* Li₂H₄SeO₆ (space group #12): r2SCAN+D4 formation energy -1.26 eV per atom
* Y₈AgSc₇O₁₆(O₂)₈ (space group #8): DFT (r2SCAN) volume 11.9 Å³ per atom